formula	symmetry	method	result
Sc2Pd4Al3	Cmce, No. 64	r²SCAN	electrons per atom (filled shells, Sc 3d) 1.6; band centre from the Fermi level (filled shells, Sc 3d) -2.15 eV; electrons per atom (filled shells, Pd 4d) 9.3; band centre from the Fermi level (filled shells, Pd 4d) -3.87 eV; electrons per atom (filled shells, Al 3p) 2.3; band centre from the Fermi level (filled shells, Al 3p) -3.32 eV
Zr3CoGe2	Pnma	r²SCAN	electrons per atom (filled shells, Ge 4p) 3.2; band centre from the Fermi level (filled shells, Ge 4p) -2.95 eV
Y4Rh3Zn	P4/mmm, No. 123	r²SCAN	electrons per atom (filled shells, Y 4d) 2.1; band centre from the Fermi level (filled shells, Y 4d) -2.30 eV; electrons per atom (filled shells, Rh 4d) 8.4; band centre from the Fermi level (filled shells, Rh 4d) -2.40 eV; electrons per atom (filled shells, Zn 3d) 9.9; band centre from the Fermi level (filled shells, Zn 3d) -7.51 eV
gallium borate	Pnma, No. 62	r²SCAN	electrons per atom (filled shells, O 2p) 4.9; band centre from the valence band top (filled shells, O 2p) -3.18 eV
Ba2Mg4Sn3Sb	P-4m2, No. 115	r²SCAN	electrons per atom (filled shells, Ba 5p) 6.0; band centre from the Fermi level (filled shells, Ba 5p) -14.12 eV; electrons per atom (filled shells, Sn 5s) 1.7; band centre from the Fermi level (filled shells, Sn 5s) -7.22 eV; electrons per atom (filled shells, Sn 5p) 4.2; band centre from the Fermi level (filled shells, Sn 5p) -1.87 eV
ScCoRuSn	F-43m, No. 216	r²SCAN	electrons per atom (filled shells, Sc 3d) 1.9; band centre from the Fermi level (filled shells, Sc 3d) -2.60 eV; electrons per atom (filled shells, Co 3d) 7.9; band centre from the Fermi level (filled shells, Co 3d) -2.17 eV; electrons per atom (filled shells, Ru 4d) 7.6; band centre from the Fermi level (filled shells, Ru 4d) -2.51 eV
LiAcTh2N4	Cmcm, No. 63	r²SCAN	electrons per atom (filled shells, Th 5f) 0.7; band centre from the valence band top (filled shells, Th 5f) -1.38 eV; electrons per atom (filled shells, N 2p) 4.0; band centre from the valence band top (filled shells, N 2p) -1.67 eV
Ti2Ir	I4/mmm, No. 139	r²SCAN	electrons per atom (filled shells, Ti 3d) 2.9; band centre from the Fermi level (filled shells, Ti 3d) -1.78 eV; electrons per atom (filled shells, Ir 5d) 8.0; band centre from the Fermi level (filled shells, Ir 5d) -3.68 eV